Relaxed structures from a DFT study of the aqueous half-reaction [As(C6H4O2)(OH)4]⁻ + 2 H⁺ + 2 e⁻ ⇌ [AsO(C6H4O2)]⁻ + 3 H2O; ligand, in any protonation state: catecholate

They can include metastable forms and fragments. Learned potentials proposed many of the starting structures.

A dissolved species (1 As, 6 C, 6 H and 5 O atoms, charge -1, singlet), relaxed in B3LYP-D4 in a continuum of water:
18
pbc="F F F"
As 0.642 0.957 2.506
O 2.195 0.407 -0.47
C 0.97 -0.096 -0.781
C 0.617 -0.221 -2.132
C -0.62 -0.75 -2.507
C -1.533 -1.159 -1.529
C -1.193 -1.044 -0.179
C 0.052 -0.534 0.201
O 0.382 -0.546 1.544
H 1.335 0.112 -2.885
H -0.87 -0.837 -3.567
H -2.506 -1.567 -1.813
H -1.88 -1.366 0.607
O 1.91 1.756 1.781
O 0.688 0.472 4.081
O -0.793 1.929 2.131
H 2.173 0.899 0.404
H -1.57 1.586 2.607

A dissolved species (1 As, 6 C, 6 H and 5 O atoms, charge -1, singlet), relaxed in B3LYP-D4 in a continuum of water:
18
pbc="F F F"
As -1.019 -1.711 1.025
O -0.085 -0.181 1.43
C 0.434 0.467 0.345
C 1.153 1.652 0.426
C 1.636 2.224 -0.764
C 1.393 1.607 -1.995
C 0.664 0.409 -2.069
C 0.183 -0.162 -0.89
O -0.519 -1.303 -0.807
H 1.332 2.119 1.397
H 2.203 3.157 -0.72
H 1.773 2.059 -2.915
H 0.471 -0.08 -3.026
O -2.69 -1.403 0.469
O -0.398 -3.254 0.977
O -1.508 -1.635 2.797
H -1.751 -2.535 3.069
H -3.272 -1.431 1.249

A dissolved species with 12 outer waters (1 As, 6 C, 32 H and 18 O atoms, charge -1, singlet), relaxed in B3LYP-D4 in a continuum of water:
57
pbc="F F F"
As -0.16 0.073 0.062
O -1.555 0.328 -1.234
C -2.589 -0.518 -1.016
C -3.72 -0.596 -1.826
C -4.731 -1.514 -1.5
C -4.605 -2.34 -0.379
C -3.465 -2.263 0.437
C -2.461 -1.35 0.117
O -1.33 -1.194 0.838
H -3.804 0.054 -2.7
H -5.621 -1.579 -2.132
H -5.395 -3.053 -0.132
H -3.352 -2.901 1.316
O 0.922 1.236 -0.844
O -0.897 1.397 1.095
O 0.489 -1.313 -0.943
O 1.002 -0.237 1.433
H 0.919 2.143 -0.451
H -1.306 2.078 0.509
H 1.093 -1.032 -1.668
H 1.687 -0.899 1.175
O 1.172 -3.694 0.196
H 0.632 -3.795 1.015
H 0.821 -2.88 -0.241
O 3.12 -1.964 0.935
H 2.54 -2.737 0.71
H 3.559 -2.186 1.769
O 1.017 3.854 0.055
H 0.981 3.76 1.041
H 1.779 4.418 -0.145
O 2.325 -0.827 -3.046
H 1.931 -0.015 -3.423
H 2.947 -0.488 -2.363
O 3.564 0.267 -0.762
H 2.672 0.676 -0.703
H 3.506 -0.507 -0.165
O -1.705 3.611 -0.499
H -0.773 3.893 -0.386
H -1.742 3.282 -1.424
O -1.738 2.368 -3.039
H -1.751 1.574 -2.457
H -0.827 2.341 -3.398
O 0.022 -1.425 3.685
H 0.744 -1.377 4.328
H 0.355 -0.941 2.888
O -0.313 -3.91 2.544
H -0.182 -3.05 3.016
H 0.041 -4.584 3.143
O 0.608 3.123 2.637
H 1.454 2.641 2.777
H 0.038 2.451 2.192
O 0.997 1.676 -3.519
H 1.651 2.377 -3.658
H 0.959 1.549 -2.536
O 2.829 1.434 2.612
H 2.191 0.849 2.137
H 3.456 1.715 1.928

A dissolved species (1 As, 6 C, 6 H and 4 O atoms, charge -1, singlet), relaxed in B3LYP-D4 in a continuum of water:
17
pbc="F F F"
As 0.62 -2.976 0.778
O 0.47 -1.195 1.455
C 0.121 -0.1 0.718
C -1.061 0.586 1.028
C -1.41 1.77 0.369
C -0.567 2.277 -0.624
C 0.605 1.592 -0.959
C 0.959 0.399 -0.313
O 2.114 -0.219 -0.673
H -1.697 0.177 1.818
H -2.333 2.29 0.635
H -0.821 3.202 -1.147
H 1.269 1.971 -1.741
O -0.717 -2.808 -0.499
O 1.943 -2.749 -0.275
H 2.083 -1.224 -0.485
H -1.578 -2.992 -0.086

A dissolved species with 12 outer waters (1 As, 6 C, 28 H and 15 O atoms, charge -1, singlet), relaxed in B3LYP-D4 in a continuum of water:
50
pbc="F F F"
As -0.958 1.152 -0.923
O -0.015 2.789 -1.237
C 1.086 2.585 -2.015
C 2.081 3.536 -2.229
C 3.162 3.21 -3.064
C 3.241 1.95 -3.666
C 2.242 0.989 -3.446
C 1.168 1.315 -2.62
O 0.136 0.472 -2.336
H 2.006 4.516 -1.754
H 3.946 3.951 -3.24
H 4.087 1.705 -4.313
H 2.292 0 -3.906
O -0.068 0.564 0.402
O -1.383 -0.444 2.476
H -0.913 -0.059 1.68
H -0.902 -1.282 2.655
O -1.75 -3.84 0.609
H -1.139 -3.676 -0.157
H -2.361 -3.065 0.637
O -0.164 1.647 3.884
H -0.642 0.868 3.516
H 0.596 1.76 3.264
O -1.553 3.758 2.811
H -1.703 4.425 3.497
H -1.099 3.007 3.275
O 1.453 -1.678 0.443
H 0.929 -0.839 0.373
H 1.093 -2.112 1.245
O 0.144 -3.391 -1.296
H 0.667 -2.754 -0.75
H -0.089 -2.895 -2.115
O -3.318 -1.575 0.873
H -2.717 -1.119 1.515
H -4.139 -1.735 1.363
O -3.081 -6.235 0.423
H -2.611 -5.365 0.456
H -3.372 -6.321 -0.497
O 1.723 1.996 1.836
H 1.461 2.914 1.606
H 1.132 1.451 1.253
O -0.041 -2.899 2.527
H 0.158 -3.514 3.248
H -0.662 -3.373 1.917
O -0.481 -1.89 -3.561
H -0.228 -1.01 -3.193
H 0.15 -2.051 -4.279
O 0.474 4.407 1.003
H -0.276 4.247 1.622
H 0.239 3.906 0.192

A dissolved species with 12 outer waters (1 As, 6 C, 30 H and 16 O atoms, charge -1, singlet), relaxed in B3LYP-D4 in a continuum of water:
53
pbc="F F F"
As -0.38 -0.828 1.874
O -0.577 1.01 2.255
C -1.19 1.931 1.441
C -2.372 2.541 1.876
C -2.976 3.555 1.126
C -2.394 3.964 -0.078
C -1.223 3.349 -0.53
C -0.62 2.325 0.208
O 0.52 1.748 -0.272
H -2.799 2.214 2.826
H -3.895 4.023 1.485
H -2.852 4.758 -0.672
H -0.761 3.65 -1.473
O -2.002 -0.906 1.032
O 0.65 -0.653 0.489
H 0.594 0.76 0.026
H -2.241 -1.861 0.866
O 3.031 -0.727 3.579
H 2.313 -1.366 3.708
H 3.186 -0.722 2.602
O -0.327 -0.638 -3.21
H 0.183 -1.288 -2.67
H 0.214 0.184 -3.188
O -2.498 -0.111 -1.582
H -2.224 -0.297 -0.654
H -1.692 -0.27 -2.132
O 3.266 -0.474 0.836
H 2.274 -0.58 0.731
H 3.381 0.502 0.809
O -3.89 -2.435 -1.939
H -3.581 -2.843 -2.762
H -3.407 -1.568 -1.884
O 0.983 -2.362 -1.482
H 0.808 -1.741 -0.715
H 1.963 -2.342 -1.569
O 1.822 1.802 3.458
H 2.247 0.925 3.601
H 0.949 1.576 3.067
O -0.23 -4.53 -0.371
H -0.308 -5.235 -1.03
H 0.262 -3.799 -0.829
O 3.772 -2.009 -1.396
H 3.699 -1.394 -0.623
H 4.097 -1.459 -2.125
O 2.989 2.364 0.982
H 2.172 2.294 0.445
H 2.651 2.251 1.903
O -2.676 -3.45 0.354
H -1.824 -3.864 0.076
H -3.124 -3.198 -0.487
O 1.082 1.752 -2.957
H 2.042 1.652 -3.039
H 0.914 1.823 -1.987
